DFT results

[r²SCAN] C5Si3Ti2 (No. 156) (remark: without LO-TO splitting): highest optical phonon frequency at Γ = 870 1/cm
[HSE] Cd2HgZnS4 (Cm): min. optical phonon freq. at Γ (imag. as negative) = 33.93 1/cm
[GGA-PBEsol] Mg4TaNbN6 (Cm), +2.4% biaxial strain in the (100) plane: calculated min. direct gap = 2.907 eV
[r²SCAN] potassium rubidium thallium oxide KRbTl2O2 (No. 8), -2.4% biaxial strain in the (010) plane, other dimensions held: mean nearest-neighbor separation = 2.454 Å, shortest Rb–X distance (X in the first shell) = 2.772 Å, maximum first-shell bond length around rubidium = 2.779 Å
[MACE-MPA-0 (machine-learned potential)] intermetallic V2PdCu (No. 123): min. optical phonon freq. at Γ (imag. as negative) = 97.97 1/cm
[LDA] Sr2CdI6 (P-31m): effective mass of electrons = 0.36 m0
[r²SCAN+SOC] yttrium carbide Y2C (No. 63): D(E) averaged from about 0.2 eV below to about 0.2 eV above EF = 0.734 states/eV per atom, relative energy E_rel (reference: R-3m structure) = 87.42 meV/atom
[GGA-PBEsol] InWN3 (R3c), on the lattice of YWN3: total (electronic + ionic) dielectric constant = 52
[SevenNet-l3i5 (machine-learned potential)] intermetallic BaAuZn2Sn (No. 107): min. optical phonon freq. at Γ (imag. as negative) = 28.52 1/cm
[HSE06+D3(BJ)] HfSe2TaTe2 (No. 10): formation energy = -0.9 eV/atom
[r²SCAN] ilmenite CoMnO3: maximum atom-resolved spin moment = 2.591 μ_B
[TM] AsTe2Y3 (No. 164), -0.75% biaxial strain in the (0001) plane: D(E) averaged from about 0.2 eV below to about 0.2 eV above EF = 0.453 states/eV per atom, strain energy = 0.877 meV/atom, mean in-plane normal stress in the tension-positive convention = -0.679 GPa
[LDA] VSiC2 (Pmn21) (remark: doubtful: it includes the strain energy of another functional's geometry): formation energy = 0.1 eV/atom
[GGA-PBEsol] NaICl2 (P63/mmc): total (electronic + ionic) dielectric constant = 7
[PBEsol+DMFT] intermetallic CaRhSn5 (No. 123): largest local d moment surviving at long times in the paramagnet = 0.017 μ_B, largest instantaneous d-shell magnetic moment = 1.131 μ_B, quasiparticle mass enhancement 1/Z = 1.021
[r²SCAN] K4HClBr2 (P2/m), +2.25% biaxial strain in the (001) plane: calculated min. direct gap = 4.409 eV